Q: What does r2SCAN+rVV10 give for amorphous In₂O₃-Al₂O₃-SnO₂-Ga₂O₃ (29.1 mol% SnO₂, 24.8 mol% Al₂O₃ and 13.7 mol% Ga₂O₃, balance In₂O₃) (remark: a learned potential made the glass; this method failed its lab check; its conductivities tend to be low)?
A: The Allen-Feldman thermal conductivity (600 K) is 0.952 W/(m K).